GGA-PBEsol predicts that Mn diffusion along the coincidence interface between Cu (111) and Mo (110) (10:8 surface unit cells, twist angle 5.3°, in-plane strain in Mo of 0.3% and -1.7%) (remark: the same calculation in r2SCAN missed its lab check; an idealized interface) has a Mn–V pair migration energy along [-101] (Cu sites) of 0.83 eV and a Mn–V pair migration energy along [1-21] (Cu sites) of 0.83 eV.